Q: What does r2SCAN+rVV10//rev-vdW-DF2 give for the acac-release step BH2OC(CH3)(CHC(CH3)(O))* ⟶ acac* + BH2* at the Ru(10-15) surface (acac: acetylacetonate) (remark: the same calculation in rev-vdW-DF2 missed its lab check)?
A: The activation energy from the adsorbed reactant is 0.68 eV and the saddle-point energy with respect to the gaseous reactant is -2.94 eV.

Task: estimate the RPBE//rev-vdW-DF2 result for the dissociation of SiBr2Cl2* into SiBrCl2* and Br* on Si-terminated hexagonal MoSi2(10-11) (remark: the surface itself rearranges; the reactant is unbound in this method, so this means little).
Answer: activation energy from the adsorbed reactant 0.95 eV

Task: estimate the rev-vdW-DF2 result for the elementary step CH3NH2* → CH2NH2* + H* on the Ru/Si-terminated (110) surface of RuSi in the CsCl structure type (remark: this method missed its lab check).
Answer: activation energy from the adsorbed reactant 1.22 eV and saddle-point energy with respect to the gaseous reactant 0.05 eV

Q: What does r2SCAN+rVV10//rev-vdW-DF2 give for the reaction H2* → 2 H* on Co/Si-terminated CoSi(100) (remark: the same calculation in rev-vdW-DF2 missed its lab check; the slab's lower magnetic state isn't used)?
A: The activation energy from the adsorbed reactant is 0.42 eV and the saddle-point energy with respect to the gaseous reactant is -0.41 eV.

Task: estimate the RPBE//rev-vdW-DF2 result for the reaction CH3CH2CHC* → CH3CHCHC* + H* on Mo(110).
Answer: activation energy from the adsorbed reactant 0.39 eV

Task: estimate the optB88-vdW//rev-vdW-DF2 result for the reaction C6H6* → cyclo[CCHCHCHCHCH]* + H* on Al-terminated γ-TiAl(110) (remark: the same calculation in rev-vdW-DF2 missed its lab check).
Answer: activation energy from the adsorbed reactant 1.43 eV and saddle-point energy with respect to the gaseous reactant 0.87 eV

Q: What does optB88-vdW//rev-vdW-DF2 give for the reaction Al(iPr-amd)* → Al* + iPr-amd* on Cu(111) (iPr-amd: N,N'-diisopropylacetamidinate) (remark: the same calculation in rev-vdW-DF2 missed its lab check)?
A: The activation energy from the adsorbed reactant is 1.92 eV.

Task: estimate the optB88-vdW//rev-vdW-DF2 result for SiIN(CH3)2(ads) → SiN(CH3)2(ads) + I(ads) on C54-TiSi2(131) (Si/Ti termination, a < b < c) (remark: the same calculation in rev-vdW-DF2 missed its lab check; a bond is so stretched that an adsorbate may be little more than its pieces; the barrier may be far too high, as the path may not begin at the reactant's lowest pose; the path may not begin at the reactant's pose; the saddle is mainly another motion than the bond's breaking).
Answer: activation energy from the adsorbed reactant 1.20 eV

Q: What does RPBE//rev-vdW-DF2 give for RhO(CH2CHCH2)* dissociation to Rh(CH2CHCH2)* + O* at the (211) surface of rhodium?
A: The activation energy from the adsorbed reactant is 0.33 eV.

Task: estimate the r2SCAN+rVV10//rev-vdW-DF2 result for N2H4* dissociation to 2 NH2* on the Ir(111) surface covered with 3.9 NH per nm² (supercell area of 1.03 nm²) (remark: the same calculation in rev-vdW-DF2 missed its lab check on clean surfaces' barriers; the layer has a lower arrangement that the search missed; the search may have missed a lower arrangement of the layer).
Answer: activation energy from the adsorbed reactant 0.40 eV, E_a,rev (from separately adsorbed products) 1.37 eV and transition-state energy relative to that on the clean surface, both referenced to the gas phase 0.61 eV

Q: What does rev-vdW-DF2 give for the reaction SiHCH3* → SiCH3* + H* on Si-terminated ZrSi2(021) (axes c < a < b) (remark: this method missed its lab check)?
A: The activation energy from the adsorbed reactant is 0.28 eV.

Task: estimate the RPBE//rev-vdW-DF2 result for HCN* dissociation to CN* + H* at the (111) surface of nickel.
Answer: activation energy from the adsorbed reactant 1.09 eV and saddle-point energy with respect to the gaseous reactant 0.26 eV

Q: What does r2SCAN+rVV10//rev-vdW-DF2 give for the reaction Mo((CH3)3CN)2(N(CH3)2)(NH2)* → Mo((CH3)3CN)2(HN(CH3)2)(NH)* on Mo/N-terminated β-Mo2N(001) (remark: the same calculation in rev-vdW-DF2 missed its lab check)?
A: The activation energy from the adsorbed reactant is 2.13 eV.

Q: What does rev-vdW-DF2 give for the reaction W(C2H4)Br* → W(C2H4)* + Br* on W(110) (remark: this method missed its lab check)?
A: The activation energy from the adsorbed reactant is 0.47 eV.

Task: estimate the r2SCAN+rVV10//rev-vdW-DF2 result for the reaction Pt(Cp)* → Pt(cyclo[CCHCHCHCH])* + H* on Si-terminated PtSi(011) (axes b < a < c) (remark: the same calculation in rev-vdW-DF2 missed its lab check; the barrier may be too low, as DFT didn't follow the whole path).
Answer: activation energy from the adsorbed reactant 0.82 eV

Task: estimate the RPBE//rev-vdW-DF2 result for the reaction cyclo[C(CH2CH3)(Si)CHCHCHCH]* → (EtCp)* + Si* on Si-terminated NiSi2(111).
Answer: activation energy from the adsorbed reactant 0.72 eV

Task: estimate the rev-vdW-DF2 result for SiCl(ads) → Cl(ads) + Si(ads) on NiSi(111) (Ni/Si termination) (remark: this method missed its lab check).
Answer: activation energy from the adsorbed reactant 0.65 eV

Q: What does RPBE//rev-vdW-DF2 give for breakdown of COOH already adsorbed on Al-terminated θ-CuAl2(001) into co-products CO* and OH*?
A: The activation energy from the adsorbed reactant is 0.66 eV.

Task: estimate the optB88-vdW//rev-vdW-DF2 result for the reaction CH2N* → HCN* + H* on N-terminated ε-TaN(10-11) (remark: the same calculation in rev-vdW-DF2 missed its lab check).
Answer: activation energy from the adsorbed reactant 0.60 eV

Q: What does optB88-vdW//rev-vdW-DF2 give for the reaction AlH3* → AlH2* + H* on Al/Ni-terminated NiAl(110) (remark: the same calculation in rev-vdW-DF2 missed its lab check)?
A: The activation energy from the adsorbed reactant is 0.11 eV and the saddle-point energy with respect to the gaseous reactant is -1.91 eV.

Q: What does rev-vdW-DF2 give for the decomposition of adsorbed SiH3OC(CH3)(CHC(CH3)(O)) to adsorbed acetylacetonate and adsorbed SiH3 on the silicon-terminated (011) surface of IrSi (indexed with b < a < c) (acac: acetylacetonate) (remark: this method missed its lab check; a lower, chelated state may have been missed; the path may rise further; it probably has a faster way to split; only an estimate, as no saddle converged; further bonds break past the saddle)?
A: The activation energy from the adsorbed reactant is 1.06 eV.

Q: What does RPBE//rev-vdW-DF2 give for the reaction chain-C6* → CCCCC* + C* on Al/Sc-terminated Al3Sc(111) (chain-C6: a chain of bare carbon atoms) (remark: the surface itself rearranges)?
A: The activation energy from the adsorbed reactant is 1.71 eV.